Computed values

crystal  symmetry  system  theory  remark  result  observed
Mo2WH3  Cmcm  -  PBEsol+DMFT  -  maximum PM-phase persistent d-shell moment 0.072 Bohr magnetons; instantaneous d-shell moment (maximum over sites) 1.751 Bohr magnetons; quasiparticle mass enhancement 1/Z 1.083  -
TaRuNi<sub>4</sub>  F-43m  -  AM05  doubtful: it includes the strain energy of another functional's geometry  formation energy from the elements -0.22 eV per atom  -
SrCa<sub>3</sub>Te<sub>2</sub>S<sub>2</sub>  Cmmm  +1.5% (001) biaxial strain, out-of-plane dimension fixed  DFT-r2SCAN  -  E<sub>strained</sub> − E<sub>unstrained</sub> 4.370 meV per atom; mean in-plane stress σ<sub>∥</sub> (positive = tensile) 1.547 GPa  -
LiNbO3-type MgTiO<sub>3</sub>  R3c  -  r2SCAN+D3(BJ)-ATM  -  relative permittivity ε<sub>r</sub> (electronic contribution, averaged over directions) 4.693; long-wavelength refractive index n<sub>∞</sub> averaged over polarisation directions 2.166; n<sub>e</sub> − n<sub>o</sub> -0.113  MgTiO3 (geikielite (hexagonal), R-3): refractive index 2.19 (mean index)
TaNb<sub>2</sub>Mn<sub>3</sub>  P4/mmm  -  MS-PBEl  -  density of electronic states g(E) within roughly 0.2 eV on either side of the Fermi level 0.316 states/eV per atom  -
AlGaP<sub>2</sub>O<sub>8</sub>  C2  -  DFT-PBEsol  -  calculated band gap E<sub>g</sub> 4.94 eV  -
NaCd<sub>2</sub>AlSe<sub>3</sub>S  Cm  -  DFT-r2SCAN  -  volume 26.6 Å^3/atom  -
BeH<sub>2</sub>  I-42d  under uniaxial strain of -3.6% in the [100] direction, other dimensions fixed  QSGW  -  calculated band gap E<sub>g</sub> 8.06 eV  -
TaGaAs  P4/nmm  -  DFT-PBEsol  -  density of electronic states g(E) within roughly 0.2 eV on either side of the Fermi level 0.373 states/eV per atom; polarization-averaged intraband plasma energy 4.560 eV; in-plane Drude plasma frequency 5.077 eV; ω<sub>p</sub> ∥ c 3.288 eV; orientationally averaged ρλ figure of merit 14.85 10⁻¹⁶ Ω m²; product of resistivity and electron mean free path in the ab plane 12.53 10⁻¹⁶ Ω m²  -
PbCd<sub>4</sub>S<sub>3</sub>Se<sub>2</sub>  C2/m  -  PET-MAD-S 1.6 (machine-learned potential)  -  Voigt–Reuss–Hill shear modulus 30.35 GPa; E<sub>Hill</sub> 78.94 GPa; Poisson's ratio ν<sub>H</sub> in the Hill approximation 0.300; longitudinal sound velocity v<sub>l</sub> (polycrystalline) 3.978 km s⁻¹; isotropic aggregate V<sub>S</sub> 2.125 km s⁻¹; Debye temperature derived from elastic moduli 250.3 K  -
BeAg2SnSe4  I-4  -  DFT-PBEsol  -  m<sub>e</sub>* 0.06 m_e  -
GaIn4P2As3  Imm2  +3% biaxial strain in the (001) plane, other dimensions held  DFT-HSE06  -  calculated smallest direct gap 0.449 eV; E<sub>strained</sub> − E<sub>unstrained</sub> 19.76 meV per atom; mean in-plane stress σ<sub>∥</sub> (positive = tensile) 3.772 GPa  -
cubic Hf3N4  I-43d  +3% uniaxial strain along [110], other dimensions held  rMGGAC  -  calculated band gap E<sub>g</sub> 1.55 eV  unstrained Hf3N4 (cubic Th3P4 type, I-43d): band gap 1.8 eV (nearly direct; spectroscopy combined with theory, soft X-ray spectroscopy)
CuGeAsTe  R3m  in the CuSiAsTe lattice  DFT-r2SCAN  -  ⟨d<sub>NN</sub>⟩ 2.402 angstrom; Ge-site bond length averaged over the 4 nearest neighbours 2.533 angstrom  -
Na<sub>8</sub>Se<sub>3</sub>S  Pm-3m  -  DFT-PBEsol  -  isotropic aggregate V<sub>S</sub> 2.532 km s⁻¹; Debye temperature derived from elastic moduli 286.3 K  -
AlBN<sub>2</sub>  Pmc2<sub>1</sub>  -  DFT-r2SCAN  -  a 2.825 angstrom; b 5.003 angstrom; cell parameter along the c axis 4.554 angstrom; calculated density 3.395 g/cm^3; ⟨d<sub>NN</sub>⟩ 1.659 angstrom; d<sub>min</sub>(Al–first shell) 1.835 angstrom  -
LaIrSiC  P4/nmm  -  DFT-r2SCAN  -  formation energy from the elements -0.78 eV per atom  -
RuAsTe  P2<sub>1</sub>/c  -  DFT-PBEsol  -  minimum optical phonon frequency ω<sub>min</sub> at the Γ point (imaginary modes negative) 96.21 cm-1; κ<sub>l</sub>,avg (300 K) 23.40 W m⁻¹ K⁻¹; average lattice thermal conductivity of the isotopically pure crystal at 300 K 25.27 W m⁻¹ K⁻¹  -
Ta<sub>3</sub>Ru  P4/mmm  -  DFT-r2SCAN  -  phonon-limited in-plane resistivity ρ<sub>ab</sub> at 300 K 6.946 micro-ohm cm; c-axis electron-phonon resistivity at 300 K 12.29 micro-ohm cm; EPC constant λ 0.203; electron mean free path λ (300 K) 17.20 nm  -
WCo  Pmma  (001) in-plane biaxial strain of +0.75%  TASK  -  density of electronic states g(E) within roughly 0.2 eV on either side of the Fermi level 0.805 states/eV per atom; avg. Fermi velocity v<sub>F</sub> 4.055 10⁵ m/s  -
HgZn<sub>5</sub>S<sub>4</sub>Te<sub>2</sub>  R3  [11-20], [0001] shear strain component = +3%  MS0  -  calculated band gap E<sub>g</sub> 0.89 eV  -
Ca4GaSb  P4/mmm  -  DFT-r2SCAN  -  formation energy from the elements -0.72 eV per atom  -
ZnSe  P3m1  -  TM  -  calculated smallest direct gap 1.552 eV  ZnSe (F-43m): band gap 2.58 eV (298 K)
IrRhZnAl  F-43m  (110) in-plane biaxial strain of -0.8%  SevenNet-l3i5 (machine-learned potential)  without LO-TO splitting  highest-frequency Γ mode without LO–TO splitting 280 cm-1  -
BaSbBiO<sub>6</sub>  P312  -  r2SCAN+D3(BJ)-ATM  -  volume 16.5 Å^3/atom  -
NbCo<sub>4</sub>Ga  F-43m  -  PBEsol+SOC  -  density of electronic states g(E) within roughly 0.2 eV on either side of the Fermi level 1.155 states/eV per atom  -
SrZrO<sub>3</sub>  R-3c  -  SOGGA11-X  -  calculated band gap E<sub>g</sub> 7.50 eV  -
SrPd2SiP  I4mm  -  DFT-r2SCAN  -  volume 18.0 Å^3/atom  -
CdIn<sub>2</sub>SiAsP<sub>3</sub>  Cm  -  DFT-PBEsol  doubtful  relative permittivity ε<sub>r</sub> (electronic contribution, averaged over directions) 11.88; long-wavelength refractive index n<sub>∞</sub> averaged over polarisation directions 3.447  -
Sn<sub>2</sub>Ge<sub>2</sub>S<sub>3</sub>Se  Cm  (001) in-plane biaxial strain of -1%  DFT-r2SCAN  doubtful: it relaxed to a cell whose proportions differ from the given one's by over 8%  calculated band gap E<sub>g</sub> 0.31 eV  -
W<sub>2</sub>TiC<sub>3</sub>  I4/mmm  -  vdW-DF2  -  volume 11.0 Å^3/atom  -
Cs<sub>2</sub>RbCl<sub>3</sub>  P-3m1  -  MACE-MPA-0 (machine-learned potential)  -  formation energy from the elements -2.06 eV per atom  -